| compound | space group | method | remark | mixing enthalpy with respect to Fd-3m YbIr2 and Fd-3m YbPd2 [meV atom⁻¹] |
|---|---|---|---|---|
| orthorhombic IrPdYb | Imma | r2SCAN-L | doubtful: the cell and its end members may not have kept one structure | 33.16 |